Simulation summary

At the r²SCAN+rVV10 level, a neutral Ni vacancy (VNi) (site 1 of 3) in tetragonal La₂Ni₄AuSb₃ (P-4m2) (30-atom supercell, elemental reference states) (remark: doubtful: it includes the strain energy of another functional's geometry) shows a formation enthalpy of 0.2 eV.
According to optB88-vdW, neutral Pd on the S site (PdS) in braggite (PdPt₃S₄) (32-atom supercell, elemental reference states) has a formation enthalpy of 3.0 eV.
According to optB88-vdW, a neutral Zn vacancy (VZn) in tetragonal SrPd₂ZnGa (I-4m2) (25-atom supercell, elemental reference states) (remark: doubtful: it includes the strain energy of another functional's geometry) has a formation enthalpy of 1.0 eV.
At the GGA-PBEsol level, a neutral N vacancy (VN) in hexagonal BaCeN₂ (P6₃/mmc) (32-atom supercell, elemental reference states) shows a formation enthalpy of 2.3 eV.
According to r²SCAN, a neutral interstitial H atom (Hᵢ) in tetragonal Ti₂Ge (P4/nmm) (24-atom simulation cell, Ti-rich chemical potentials) has a formation enthalpy of -0.7 eV.
At the GGA-PBEsol level, a neutral Al vacancy (VAl) (site 3 of 5) in tetragonal Zn₃GaAl₁₂ (P4/mmm) (32-atom supercell, elemental reference states) shows a formation enthalpy of 0.5 eV.
At the r²SCAN level, a neutral Si vacancy (VSi) (site 1 of 5) in tetragonal GeSi₄ (I-4m2) (50-atom simulation cell, Si-rich chemical potentials) (remark: doubtful: a label or description may not fit the structure that was computed) shows a formation enthalpy of 3.7 eV.
According to r²SCAN+D3(BJ), a neutral Cl vacancy (VCl) in monoclinic ZrCl₂I₂ (P2/c) (30-atom supercell, elemental reference states) has a formation enthalpy of 4.0 eV.
At the r²SCAN level, a neutral Sb vacancy (site 1 of 5) in Ga7As2Sb5 (Cm) (42-atom cell, from the pure elements) (remark: doubtful: a label or description may not fit the structure that was computed) shows a formation enthalpy of 2.8 eV.
At the HSE level, a neutral Ga vacancy (VGa) (site 1 of 3) in triclinic Sr₃Ga₃N₅ (P-1) (44-atom supercell, elemental reference states) shows a formation enthalpy of 5.7 eV.
At the OFR2 level, a neutral interstitial Li atom (Liᵢ) in monoclinic Lu₂O₃ (30-atom simulation cell, Lu-rich chemical potentials) (remark: doubtful: it includes the strain energy of another functional's geometry) shows a formation enthalpy of 2.1 eV.
According to GGA-PBEsol, a neutral Zn interstitial in MgLa2Zn3Al4 (P-4m2) (30-atom cell, from the pure elements) has a formation enthalpy of 1.4 eV.
At the optB86b-vdW level, neutral Ta on the vanadium site (Ta_V) in hexagonal TaNb₂VN₄ (P-6m2) (32-atom supercell, elemental reference states) (remark: doubtful: it includes the strain energy of another functional's geometry) shows a formation enthalpy of -0.3 eV.
At the PET-OMat-S (machine-learned potential) level, a neutral Mo vacancy (15-fold site) in Mo10Si5P (C2) (32-atom cell, from the pure elements) shows a formation enthalpy of 1.7 eV.
At the GGA-PBEsol level, a neutral Cr vacancy in AuCr4GaS8 (F-43m) (28-atom cell, from the pure elements) (remark: not the ground state) shows a formation enthalpy of 2.8 eV.
At the r²SCAN+rVV10 level, neutral Mg on the Be site (MgBe) (site 1 of 2) in rhombohedral Mg₂BeCdS₄ (R3m) (64-atom supercell, elemental reference states) (remark: doubtful: it includes the strain energy of another functional's geometry) shows a formation enthalpy of -1.5 eV.